- rhombohedral Pd6PtSi [R-3]: r²SCAN (remark: metallic, and in good metals electrons carry most of the heat) bulk-to-shear modulus ratio 5.19, longitudinal sound velocity v_L 4.28 km s⁻¹, v_t 1.68 km s⁻¹, mean sound speed 1.90 km s⁻¹, θ_Debye 228 K, glass limit of κ_lat 0.69 W/m·K
- inverse spinel nickel gallium oxide [P4122]: r²SCAN+U bulk-to-shear modulus ratio 2.28, longitudinal sound velocity v_L 7.39 km s⁻¹, v_t 3.89 km s⁻¹, mean sound speed 4.35 km s⁻¹, θ_Debye 599 K, glass limit of κ_lat 1.8 W/m·K
- tetragonal BaAl4Sb2O12 [I4/m]: r²SCAN bulk-to-shear modulus ratio 2.37, longitudinal sound velocity v_L 6.96 km s⁻¹, v_t 3.62 km s⁻¹, mean sound speed 4.05 km s⁻¹, θ_Debye 538 K, glass limit of κ_lat 1.6 W/m·K
- triclinic LiSrAl3N4 (strontium lithium aluminum nitride) [P-1]: r²SCAN bulk-to-shear modulus ratio 1.41, longitudinal sound velocity v_L 8.53 km s⁻¹, v_t 5.15 km s⁻¹, mean sound speed 5.69 km s⁻¹, θ_Debye 751 K, glass limit of κ_lat 2.1 W/m·K
- orthorhombic Cs2WS4 (cesium tetrathiotungstate) [Pnma]: r²SCAN+rVV10 bulk-to-shear modulus ratio 1.84, longitudinal sound velocity v_L 2.66 km s⁻¹, v_t 1.49 km s⁻¹, mean sound speed 1.66 km s⁻¹, θ_Debye 154 K, glass limit of κ_lat 0.31 W/m·K
- AgCuS4 [P2/c]: r²SCAN bulk-to-shear modulus ratio 2.35, longitudinal sound velocity v_L 4.06 km s⁻¹, v_t 2.12 km s⁻¹, mean sound speed 2.37 km s⁻¹, θ_Debye 262 K, glass limit of κ_lat 0.64 W/m·K
- trigonal Pb3Zr2TiO9 [P3m1]: r²SCAN bulk-to-shear modulus ratio 3.59, longitudinal sound velocity v_L 4.73 km s⁻¹, v_t 2.13 km s⁻¹, mean sound speed 2.41 km s⁻¹, θ_Debye 298 K, glass limit of κ_lat 0.87 W/m·K
- rhombohedral MnCo2Al4 [R-3m]: r²SCAN (remark: metallic, and in good metals electrons carry most of the heat) bulk-to-shear modulus ratio 1.58, longitudinal sound velocity v_L 7.27 km s⁻¹, v_t 4.26 km s⁻¹, mean sound speed 4.72 km s⁻¹, θ_Debye 594 K, glass limit of κ_lat 1.6 W/m·K
- tetragonal Ti2NiRu [P4/mmm]: r²SCAN (remark: metallic, and in good metals electrons carry most of the heat) bulk-to-shear modulus ratio 2.37, longitudinal sound velocity v_L 6.32 km s⁻¹, v_t 3.29 km s⁻¹, mean sound speed 3.68 km s⁻¹, θ_Debye 455 K, glass limit of κ_lat 1.2 W/m·K
- rhombohedral Y3Ag3ZrTe8 [R-3m]: r²SCAN+rVV10 bulk-to-shear modulus ratio 2.94, longitudinal sound velocity v_L 3.32 km s⁻¹, v_t 1.60 km s⁻¹, mean sound speed 1.80 km s⁻¹, θ_Debye 173 K, glass limit of κ_lat 0.38 W/m·K
- monoclinic K2ZrF6 (potassium zirconium fluoride) [C2/c]: r²SCAN bulk-to-shear modulus ratio 2.13, longitudinal sound velocity v_L 4.59 km s⁻¹, v_t 2.46 km s⁻¹, mean sound speed 2.75 km s⁻¹, θ_Debye 337 K, glass limit of κ_lat 0.90 W/m·K
- rhombohedral Ba2GaAl [R3m]: r²SCAN+rVV10 (remark: metallic, and in good metals electrons carry most of the heat) bulk-to-shear modulus ratio 2.06, longitudinal sound velocity v_L 2.90 km s⁻¹, v_t 1.58 km s⁻¹, mean sound speed 1.76 km s⁻¹, θ_Debye 153 K, glass limit of κ_lat 0.29 W/m·K
- tetragonal Nb5Cu4Ge4 [I4/m]: r²SCAN (remark: metallic, and in good metals electrons carry most of the heat) bulk-to-shear modulus ratio 2.03, longitudinal sound velocity v_L 5.91 km s⁻¹, v_t 3.22 km s⁻¹, mean sound speed 3.60 km s⁻¹, θ_Debye 434 K, glass limit of κ_lat 1.1 W/m·K
- tetragonal TmMn4Al8 [I4/mmm]: r²SCAN (remark: metallic, and in good metals electrons carry most of the heat) bulk-to-shear modulus ratio 1.15, longitudinal sound velocity v_L 6.46 km s⁻¹, v_t 4.10 km s⁻¹, mean sound speed 4.50 km s⁻¹, θ_Debye 540 K, glass limit of κ_lat 1.3 W/m·K
- orthorhombic Cs2Pt3Se4 [Fmmm]: r²SCAN+rVV10 bulk-to-shear modulus ratio 2.62, longitudinal sound velocity v_L 2.36 km s⁻¹, v_t 1.18 km s⁻¹, mean sound speed 1.33 km s⁻¹, θ_Debye 130 K, glass limit of κ_lat 0.28 W/m·K
- trigonal Pu2O2S (plutonium(III) oxysulfide) [P-3m1]: r²SCAN bulk-to-shear modulus ratio 1.99, longitudinal sound velocity v_L 4.13 km s⁻¹, v_t 2.26 km s⁻¹, mean sound speed 2.53 km s⁻¹, θ_Debye 287 K, glass limit of κ_lat 0.70 W/m·K
- hexagonal ScCrC2 [P63/mmc]: r²SCAN (remark: metallic, and in good metals electrons carry most of the heat) bulk-to-shear modulus ratio 1.36, longitudinal sound velocity v_L 8.83 km s⁻¹, v_t 5.37 km s⁻¹, mean sound speed 5.94 km s⁻¹, θ_Debye 810 K, glass limit of κ_lat 2.3 W/m·K
- tetragonal Rh2AuGa2 [P4/mbm]: r²SCAN (remark: metallic, and in good metals electrons carry most of the heat) bulk-to-shear modulus ratio 3.86, longitudinal sound velocity v_L 4.48 km s⁻¹, v_t 1.97 km s⁻¹, mean sound speed 2.22 km s⁻¹, θ_Debye 269 K, glass limit of κ_lat 0.78 W/m·K
- monoclinic Sr2Cu2HfSe5 [C2/m]: r²SCAN bulk-to-shear modulus ratio 1.95, longitudinal sound velocity v_L 3.76 km s⁻¹, v_t 2.08 km s⁻¹, mean sound speed 2.31 km s⁻¹, θ_Debye 241 K, glass limit of κ_lat 0.54 W/m·K
- CaCr(PO4)2 [C2/m]: r²SCAN+U bulk-to-shear modulus ratio 1.47, longitudinal sound velocity v_L 7.03 km s⁻¹, v_t 4.20 km s⁻¹, mean sound speed 4.64 km s⁻¹, θ_Debye 609 K, glass limit of κ_lat 1.7 W/m·K
- tetragonal Sc2MgSb2 [P4/mbm]: r²SCAN (remark: metallic, and in good metals electrons carry most of the heat) bulk-to-shear modulus ratio 1.76, longitudinal sound velocity v_L 4.89 km s⁻¹, v_t 2.78 km s⁻¹, mean sound speed 3.09 km s⁻¹, θ_Debye 321 K, glass limit of κ_lat 0.71 W/m·K
- triclinic Zr15N16 [P-1]: r²SCAN (remark: metallic, and in good metals electrons carry most of the heat) bulk-to-shear modulus ratio 1.58, longitudinal sound velocity v_L 8.12 km s⁻¹, v_t 4.75 km s⁻¹, mean sound speed 5.27 km s⁻¹, θ_Debye 679 K, glass limit of κ_lat 1.8 W/m·K
- monoclinic FeSn2(BO3)2 [C2/m]: r²SCAN+U+rVV10 bulk-to-shear modulus ratio 1.89, longitudinal sound velocity v_L 3.63 km s⁻¹, v_t 2.02 km s⁻¹, mean sound speed 2.25 km s⁻¹, θ_Debye 286 K, glass limit of κ_lat 0.78 W/m·K
- Ba3Sb2P [P-62m]: r²SCAN+rVV10 bulk-to-shear modulus ratio 2.04, longitudinal sound velocity v_L 3.41 km s⁻¹, v_t 1.86 km s⁻¹, mean sound speed 2.07 km s⁻¹, θ_Debye 182 K, glass limit of κ_lat 0.34 W/m·K